Simulation summary

[transition-state theory on r2SCAN+rVV10 (no better than guessing on published processes)] bare Ru(0001) versus amorphous HfO2 with 6.7 OH per nm², initial uptake of tetrakis(dimethylamido)hafnium after the inhibitor trimethylamine (100 Pa; a layer with a one-molecule gap in each cell wherever it stays), precursor at 10 Pa (remark: this method missed its lab check on sticking probabilities; first steps on ideal surfaces, not a film's selectivity; one patch of a glass that a learned potential made; the limits are for a further step that takes 1 s or no time; this approach missed its lab check on selectivity; uptake on Ru(0001) may be too high): lower bound on the base-10 logarithm of the uptake rate on Ru(0001) relative to HfO2 at 150 °C = -5.5, lower bound on the base-10 logarithm of the uptake rate on Ru(0001) relative to HfO2 at 250 °C = -6.5, lower bound on the base-10 logarithm of the uptake rate on Ru(0001) relative to HfO2 at 350 °C = -7.1, upper limit of the common logarithm of the uptake rate on Ru(0001) divided by that on HfO2, 150 °C = -3.4, upper limit of the common logarithm of the uptake rate on Ru(0001) divided by that on HfO2, 250 °C = -4.8, upper limit of the common logarithm of the uptake rate on Ru(0001) divided by that on HfO2, 350 °C = -5.7